Mo3CoB3 [Cmcm] (face: (0 1 0), rich: Mo) was studied in r2SCAN meta-GGA, where its surface energy of the most stable (010) termination in the Mo-rich limit equals 3.28 J m⁻² and its work function Φ of the lowest-energy (010) surface termination at the Mo-rich limit equals 4.44 eV.